First-principles data

r2SCAN predicts that Mg3P2 (space group Ia-3) has a shear modulus G of 36 GPa and a Young's modulus E of 90 GPa.
r2SCAN+rVV10 predicts that Zn2TiSnN4 (space group Pmn2_1) has a shear modulus G of 65 GPa and a Young's modulus E of 173 GPa.
r2SCAN predicts that Hf3Ti2B8N (space group P-6m2) has a shear modulus G of 239 GPa and a Young's modulus E of 547 GPa.
r2SCAN+D4 gives 3R-MoS2 (space group R3m) a shear modulus G of 38 GPa and a Young's modulus E of 92 GPa. In the lab, MoS2 (phase not stated) shows a Young's modulus of 270 GPa (2D material).
r2SCAN+rVV10 gives NaNbSe2 (space group P6_3/mmc) a shear modulus G of 47 GPa and a Young's modulus E of 115 GPa.
r2SCAN+U predicts that KNaMo2O4 (space group R-3m) has a shear modulus G of 57 GPa and a Young's modulus E of 145 GPa.
r2SCAN predicts that vaterite-type DyBO3 (space group C2/c) has a shear modulus G of 106 GPa and a Young's modulus E of 266 GPa.
r2SCAN predicts that Sr4Sn3O10 (space group I4/mmm) has a shear modulus G of 87 GPa and a Young's modulus E of 218 GPa.